First-principles data

With LAK on r2SCAN geometries, we obtain for an O atom (bonded to 1 In, 1 Ga and 2 Zn; 2.79 Å from the defect) at an O vacancy holding one H (charge +1; as H on metal; the missing O was bonded to 1 In and 2 Ga; nearest metals Ga at 1.9 Å, Ga at 2.1 Å, In at 2.3 Å, Zn at 2.8 Å and Zn at 3.1 Å) in non-crystalline InGaZnO4 (remark: such values missed their lab check; a learned potential made the glass; includes a lasting rearrangement of the glass) a ¹⁷O quadrupolar coupling constant C_Q of -2.02 MHz.
With DFT (PBEsol), we obtain for Al,Ti-codoped polar orthorhombic (Pca2_1) HfO2 with Al on 12.5% and Ti on 6.25% of the cation sites and compensating vacancies on 3.12% of the O sites (mechanically free, single Hf26Al4Ti2O62 SQS, monodomain, long axis as 1, polarization as 3, sign of P taken from the fluorite reference) (remark: not checked against measurements; the polar phase is strongly distorted) an elastic stiffness coefficient c44 (Voigt notation) of 65 GPa, an elastic stiffness coefficient c55 (Voigt notation) of 35 GPa and an elastic stiffness coefficient c66 (Voigt notation) of 80 GPa.
With ωB97X-D3(BJ), we obtain for the gas-phase reaction CoCp(CO) + Si(CH3)(OSiH3)3 → Co(Si(OSiH3)3)(CH3)Cp(CO) (second reactant: a molecular model of a methyl; surface modeled: a low-k organosilicate) (remark: a species has a lower, rearranged form; a species is a high-lying singlet, not what would really form) an interatomic distance of the former Si–C bond in the product of 2.72 Å, a product Mayer bond order for the broken silicon–carbon bond of 0.14, a r(Co–Si) for the bond formed in the product of 2.18 Å, a product Mayer bond order for the newly created Co–Si bond of 0.83, a r(Co–C) for the bond formed in the product of 1.98 Å and a product Mayer bond order for the newly created Co–C bond of 0.93.
Calculations on the reaction Si-O + NH3 → Si-NH2 + H-O of one molecule with one Si-O bond in glassy Si2N2O (single site chosen for low product energy, bond length: 1.67 Å, attacked Si coordination: 2 O + 2 N, leaving O coordination: 2 Si, bond angle at that O: 89°) with r2SCAN+rVV10 (remark: a learned potential made the glass; a higher saddle may lie on the way) yield a zero-point energy (ZPE) contribution to the transition state energy, referenced to the isolated molecule and the empty glass of 0.02 eV.
Calculations on the reaction Ru(EtCp)2 → Ru(EtCp)* + EtCp* (Ru(EtCp)2 = bis(ethylcyclopentadienyl)ruthenium) at a full inhibitor layer of bis(dimethylamino)dimethylsilane (bound by SiMe2(NMe2)2 → SiC4H12N* + C2H6N*; 1.3 per nm²) on bare W(110) slab (supercell area 1.48 nm², p_gas = 10 Pa) with transition-state theory on r2SCAN+rVV10 (remark: not checked against measurements; from a constrained structure, not a true saddle; the inhibitors move aside, over an unknown barrier; with estimated vibrations) yield a log₁₀ of the net reaction rate per surface site (s⁻¹) at 150 °C, side reactions ignored of -21.5, a log₁₀ of the net reaction rate per surface site (s⁻¹) at 250 °C, side reactions ignored of -17.7 and a log₁₀ of the net reaction rate per surface site (s⁻¹) at 350 °C, side reactions ignored of -15.4.
With r2SCAN-D4//ωB97X-D3(BJ), we obtain for the gas-phase dissociation PMe2(NHtBu) → PMe(NHtBu) + CH3 (remark: not checked against measurements) a dissociation energy at 0 K of 2.65 eV.
Calculations on the fragmentation of gaseous LaCl3(OH2)⁺ to LaCl2(OH2)⁺ and a neutral Cl atom with ωB97M-V//ωB97X-D3(BJ) (remark: not checked against measurements) yield a dissociation energy D_0 of 1.04 eV.
Calculations on a neutral C atom on As's site in clean GaAs(001)-c(4×4)α surface (A = 1.28 nm² per surface cell) with rev-vdW-DF2//r2SCAN+rVV10 (remark: r2SCAN+rVV10 missed its lab check; may include the trapping of the dopant's carrier) yield a segregation energy from the eighth atomic layer to the top atomic layer (negative if favourable) of 0.60 eV, a segregation energy from the eighth atomic layer to the second atomic layer (a fourfold site) (negative if favourable) of -0.07 eV, a segregation energy from the eighth atomic layer to the second atomic layer (a fourfold site next to two anions) (negative if favourable) of 0.32 eV, a segregation energy from the eighth atomic layer to the second atomic layer (a threefold site) (negative if favourable) of 0.72 eV, a segregation energy from the eighth atomic layer to the second atomic layer (a threefold site next to one anion) (negative if favourable) of 0.43 eV and a segregation energy from the eighth atomic layer to the fourth atomic layer (negative if favourable) of -0.27 eV.
Calculations on wurtzite AlN with Zn on 16.7% of the cation sites and Ti on 16.7% of the cation sites ((0001) film at -1% biaxial strain, one quasi-random Al32Zn8Ti8N48 cell) with r2SCAN+rVV10 yield an effective coordination number (ECN) of Al of 3.9, an average bond length of Al of 1.882 Å, an effective coordination number (ECN) of Zn of 3.9, an average bond length of Zn of 2.013 Å, an effective coordination number (ECN) of Ti of 3.9 and an average bond length of Ti of 1.913 Å.
With DFT (r2SCAN), we obtain for an O atom (bonded to 2 In and 2 Zn; 3.75 Å from the defect) at interstitial H (charge -1; as a hydroxyl; nearest metals Zn at 2.5 Å, In at 2.5 Å, Zn at 2.6 Å, Zn at 2.6 Å and In at 2.7 Å) in amorphous In-Ga-Zn oxide (In:Ga:Zn = 1:1:4) (remark: such values missed their lab check; a learned potential made the glass; it may ionize in a larger cell; metals trap two of the electrons, and in HSE06 such forms are almost never as stable as charge +1; includes a lasting rearrangement of the glass) a ¹⁷O quadrupolar coupling constant C_Q of 2.94 MHz and a η (EFG) of 0.43.
With DFT (r2SCAN), we obtain for the vacancy-H pair (V_In–H_i) in cubic InP (F-43m) (charge -2, C3v symmetry, atom: the defect's H, with 1 P as neighbours) a largest principal self-force constant with all other atoms frozen of 20.0 eV/Å², an on-site IFC (intermediate axis, other atoms fixed) of 1.24 eV/Å², an on-site IFC (softest axis, other atoms fixed) of 1.23 eV/Å² and a decrease in harmonic zero-point energy on replacing hydrogen with deuterium of 62 meV.
Calculations on single Pd atom on freestanding 1T-HfS2 monolayer with two S vacancies at nearest sites on opposite faces with r2SCAN+rVV10 (remark: not checked against measurements; leaving the opening costs more) yield an out-of-plane migration barrier through the layer from the landing site of 1.38 eV.
With rev-vdW-DF2, we obtain for PhEt adsorbed on Mo(110) precovered with 8.0 O per nm² (1.12 nm² cell, PhEt: ethylbenzene) (remark: the layer rearranges into a higher form than its reference, and a lower one may exist) a shortest C–Mo bond length between adsorbate and surface of 2.21 Å and a longest carbon-carbon bond length in the adsorbate of 1.54 Å.
With DFT (LDA), we obtain for zinc-blende-type AlN alloyed with B at a cation fraction of 25% (0 GPa, Al36B12N48 quasirandom supercell, single configuration) (remark: not checked against measurements) an energy relative to the wurtzite phase of 40.4 meV per formula unit.
Calculations on the gas-phase dissociative electron attachment e⁻ + Mg(OH)(OMe) → Mg(OMe) + OH⁻ with B2GP-PLYP-D3(BJ)//ωB97X-D3(BJ) (remark: not checked against measurements) yield a 0 K thermochemical limit for the reaction of 2.86 eV.
With r2SCAN-D4//ωB97X-D3(BJ), we obtain for the gas-phase dissociative ionization e⁻ + MoCl2(OEt) → MoCl2⁺ + OEt + 2 e⁻ (remark: not checked against measurements; a structure keeps a stray imaginary mode) a 0 K thermochemical limit for the reaction of 12.31 eV.